First-principles data

[DFT (LDA)] ordered Sn0.25Si0.75 (P3m1), under uniaxial strain of +0.8% in the [11-20] direction: cell parameter a = 3.992 Å, lattice constant c = 6.624 Å, ρ_calc = 3.666 g/cm3, mean NN distance = 2.405 Å, shortest bond length from Si to its first coordination sphere = 2.350 Å, distance from Si to its farthest first-shell neighbor = 2.580 Å
[DFT-PBEsol] B2 RbBr: cell parameter a = 4.072 Å, ρ_calc = 4.066 g/cm3, mean NN distance = 3.527 Å, shortest bond length from Rb to its first coordination sphere = 3.527 Å, distance from Rb to its farthest first-shell neighbor = 3.527 Å; vs measured: RbBr (face-centred cubic, Fm-3m): density 3.35 g/cm³